Simulation summary

| Compound | Space group | System | Method | Remark | Result |
|---|---|---|---|---|---|
| single Hf atom on unsupported 1H-phase WS₂ monolayer with one substitutional O at an upper-face S site | - | relaxed adsorption geometry, approach from above | r2SCAN+rVV10 | - | Bader charge of Hf 1.54 e; Hirshfeld magnetic moment of Hf 0.00 μ_B; total magnetization 0 μ_B; d_min(Hf–O) 1.90 Å; d_min(Hf–S) 2.52 Å; d_min(Hf–W) 2.70 Å |
| silicon (100) surface in the 2×1 reconstruction with one chlorine atom bonded to each dimer atom | - | N atom (bonded to 2 C, and to Si of the surface) of intact adsorbed imidazole, coverage = 0.85/nm2 | r2SCAN ΔSCF on r2SCAN+rVV10 geometries | a bond of the surface opens | N 1s core-level binding energy (CLBE, from the surface's pre-adsorption vacuum level, aligned to one measured peak) 406.31 eV |
| pristine m-HfO₂(001) | - | ordered monolayer of the thiol C12H10S (R-SH → RS* + H*, R = biphenyl-4-yl, H* on a surface anion), 2.53 × 10¹⁴ molecules/cm², 2 per cell | optB88-vdW on rev-vdW-DF2 geometries | not checked against measurements; includes a rearrangement of the surface | ΔE_rxn per molecule (vs uncoated surface + gas, negative if favourable) -2.49 eV |
| gaseous Sb(OMe)3 | - | name: trimethoxoantimony | ωB97M-V without VV10//ωB97X-D3(BJ) | - | dipole moment 1.24 D |
| H2S adsorbed on graphite(0001) | - | associative (non-dissociative) adsorption at 0.77 nm⁻² | r2SCAN+rVV10 | not checked against measurements | adsorption energy (negative if bound) -0.19 eV |
| reaction Rh(C2H4)2(Cp)* → Rh(C2H4)(Cp)* + C2H4* on Rh(111) | - | - | harmonic transition-state theory on optB88-vdW//rev-vdW-DF2 | the same calculation in rev-vdW-DF2 missed its lab check on barriers; a lower path, on which other bonds change too, may exist | log10 k_fwd (s⁻¹) at 200 °C -2.2; log10 k_fwd (s⁻¹) at 300 °C 0.5; log10 k_fwd (s⁻¹) at 400 °C 2.4; log10(k_rev/s⁻¹) at 300 °C, per site at unit coverages -13.7; log10 of the reactive sticking coefficient at 300 °C -5.0 |
| oxygen vacancy (V_O) in amorphous indium gallium zinc oxide with In:Ga:Zn = 1:1:4 | - | mean over 4 sites with 1 In + 1 Ga + 1 Zn around the O site, Fermi level at the conduction band minimum, against ½O2 | hybrid DFT (HSE06) | a learned potential made the glass; not checked against measurements; some of its traps are shallow in r2SCAN, and may ionise in a larger cell | formation energy of the defect in the 0 charge state 3.50 eV |
| gas-phase dissociation HtBu-amd⁺ → CH3C(NH)NC(CH3)3⁺ (rearranged) + tBu | - | parent molecule: N,N'-di-tert-butylacetamidine | ωB97M-V//ωB97X-D3(BJ) | not checked against measurements | energy of dissociation at 0 K 1.15 eV |
| AlAs (aluminum arsenide) | F4̄3m, No. 216 | Li interstitial at a (110) APB, translated along the interface relative to the ideal geometry, total charge +1 | HSE06 on r2SCAN geometries | not checked against measurements | segregation energy at the lowest-energy site in the fault (negative = bound) 0.078 eV; segregation energy at the lowest-energy site near the fault (negative = bound) -0.015 eV |
| AlSb | F-43m | twin lamella three spacings thick on (111), both faces together | DFT (r2SCAN) | - | expansion normal to the fault plane 0.029 Å; −eΔφ across the fault, going toward the cation face (φ = electrostatic potential) 0.006 eV |
| Pt_3 cluster on 1L-MoS₂ | - | most favorable adsorption geometry found, cluster unreacted with the surface | r2SCAN+rVV10 | this method missed its lab check | energy gain per atom on clustering of isolated adatoms (positive if clustering is favorable) 0.55 eV; detachment energy of one atom to an isolated adatom 1.33 eV; formation energy per atom with respect to bulk metal 2.45 eV; average binding energy per atom of the supported cluster, free-atom reference (positive = bound) 3.66 eV |
| polar o-HfO₂ co-doped with cation-site La (3.12%) and anion-site F (1.56%) | - | cell and ions relaxed to zero stress, single Hf₃₁LaO₆₃F SQS cell | hybrid DFT (HSE06) | not checked against measurements | calculated electronic band gap (counting any defect levels) 6.03 eV |
| amorphous SiO₂ with 4.1×10¹⁴ OH/cm² | - | tetrakis(dimethylamido)zirconium adsorbed on a full inhibitor layer of bis(dimethylamino)dimethylsilane (bound by SiMe2(NMe2)2 + H* → SiC4H12N* + C2H7N; 2.1 per nm²), less one molecule per cell,, 1.45 nm² periodic slab, gas held at 10 Pa | transition-state theory on r2SCAN+rVV10 | not checked against measurements; one patch of a glass that a learned potential made; the reference layer relaxed to a lower form; the slab has a lower form; with estimated vibrations | base-10 logarithm of the equilibrium fractional coverage of the intact adsorbate at 250 °C, without reactions -8.5 |
| amorphous MoSi2 | - | melt-quenched, atoms at rest | PBEsol + Kubo-Greenwood | the same calculation in r2SCAN missed its lab check on glasses; the true value may be far higher, owing to localization; such Si-rich glasses come out far too low; a learned potential made the glass | residual dc resistivity 388 μΩ·cm |
| H interstitial solute at the (011) TB in MnP-type NiSi | - | lowest-energy site, one solute atom per 0.66 nm² | DFT (r2SCAN) | - | closest H-Ni separation at the solute atom 1.67 Å; closest H-Si separation at the solute atom 1.84 Å; atoms-in-molecules (AIM) charge of the H solute atom -0.31 e; volume of the Voronoi polyhedron around the H solute 7.8 Å^3 |
| amorphous In-Ga-Zn oxide (In:Ga:Zn = 3:2:1) | - | O atom (bonded to 2 In and 1 Ga; to 2 In, 1 Ga and 1 Zn without the defect; 2.47 Å from the defect) at an O vacancy holding one H (charge -1; as H on metal; the missing O was bonded to 3 In and 1 Ga; nearest metals Ga at 2.0 Å, In at 2.3 Å, In at 2.3 Å, In at 2.8 Å and Zn at 3.5 Å) | HSE06 on r2SCAN geometries | such values missed their lab check; a learned potential made the glass; it may ionize in a larger cell; metals trap two of the electrons, and in HSE06 such forms are almost never as stable as charge +1; includes a lasting rearrangement of the glass | oxygen-17 quadrupolar coupling C_Q 5.25 MHz |
| reaction H2* → 2 H* on Mo(110) precovered with 1.1 PhEt per nm² | - | 1.75 nm² cell, PhEt: ethylbenzene | harmonic transition-state theory on RPBE//rev-vdW-DF2 | - | log10(k_rev/s⁻¹) at 300 °C, per site at unit coverages 4.8; log10 of the probability of reaction per impinging gas molecule at 300 °C, provided the layer does not block it -0.3 |
| In-Ga-Zn oxide (amorphous, 5:1:3 metal atomic ratio) | - | Zn atom (neighbours O at 1.88, 1.97, 1.98 and 2.17 Å; nearest metal In at 2.90 Å; 3.97 Å from the defect) at interstitial H (charge +1; as a hydroxyl; nearest metals In at 2.5 Å, In at 2.5 Å, In at 3.0 Å, In at 3.0 Å and In at 3.0 Å) | HSE06 on r2SCAN geometries | such values missed their lab check; a learned potential made the glass | electric quadrupole interaction constant C_Q(⁶⁷Zn) 46.4 MHz; quadrupolar asymmetry 0.48 |
| ZB gallium arsenide | - | As vacancy, spin-1/2 center with charge 0, near-Cs symmetry | PBEsol on HSE06 geometries | this charge is never the stable one | net unpaired spin on all arsenic atoms combined 0.37 electrons; net unpaired spin on all gallium atoms combined 0.63 electrons |
| HfO₂ (monoclinic, (001) orientation) on SiO₂ (amorphous) | - | O atom (bonded to 4 Hf at 2.11 to 2.52 Å; 2.5 Å from the defect's centre; 2.6 Å into the monoclinic HfO2 from the interface) at an O vacancy (charge 0; 1.5 Å into the monoclinic HfO2 from the interface) in a stack | hybrid DFT (HSE06) | one small model of the interface | ground-state intrinsic atomic orbital (IAO) charge on the oxygen atom -0.79 e |
| amorphous Ta₂O₅ with 4.7×10¹⁴ OH/cm² | - | reaction O-H* + MoOF4 → O-MoOF3* + HF, cell footprint 1.27 nm² | r2SCAN+rVV10 | one patch of a glass that a learned potential made; the slab has a lower form | Mo-O distance of the bond formed in the reaction, in the product geometry 1.79 Å |
| adsorbed SiBrI₃ on Si-terminated tetragonal WSi₂(112) | - | - | r2SCAN+rVV10//rev-vdW-DF2 | the same calculation in rev-vdW-DF2 missed its lab check; an adsorbate has partly split; some starts fell apart, so it may be short-lived | adsorption energy E_ads (negative = bound) -2.09 eV; energy of formation from HBr(g), SiH₄(g), HI(g) and H₂(g) -4.93 eV |
| Si3≡Si• dangling bond near the SiO₂/Si(001) interface, model 3 | - | 0.8 Å into the Si from interface 2, total charge +1, reaction: Si-H + H in a bond of the channel → bare Si + H2 | HISS + transition-state theory with a kT/h prefactor | one path at one site in one model; the H2 is bound to the site; the same calculation in HSE06 missed its lab check | log10(k_reverse [s⁻¹]) at 125 °C, incl. ZPE 8.0; log10(k_reverse [s⁻¹]) at 400 °C, incl. ZPE 10.2 |
| Cu2O(100) with 5.6 bridging OH per nm² (a model of copper's native oxide), carrying the product of O-H* + RuO4 → O-RuO3(OH)* | - | reaction RuO3(OH)* + H2 → RuHO2(OH)2*, cell footprint 1.43 nm² | HSE06-D3(BJ)//r2SCAN+rVV10 | not checked against measurements; its electronic state is in doubt; the precursor's own reaction is doubtful | reaction energy from the separated reactants to the adsorbed products -0.27 eV |